Simulation summary

compound	system	functional	remark	energy of the final state relative to the neutral dangling bond alone, H2 in the gas and an electron at the conduction edge of Si [eV]
SiO2/Si(001) interface with a Si dangling bond backed by two Si and one O (model 3)	0.7 Å into the Si from interface 2, total charge -1, reaction: Si-H + H in a bond of the channel → bare Si + H2	HISS	one path at one site in one model; the bonds that change differ from those named; the products have a lower arrangement; the same calculation in HSE06 missed its lab check	0.93